DFT results

Calculations on AgPd2Zn (Fm-3m) with HSEsol yield a calculated bandgap of 0.00 eV. With HSE06, we obtain for La3RuSi (Pm-3m, cubic) a calculated bandgap of 0.00 eV.